DFT results

MACE-MPA-0 (machine-learned potential) predicts that BaAg2SnTe3Se in P1 has a V/N of 33.8 Å3/atom.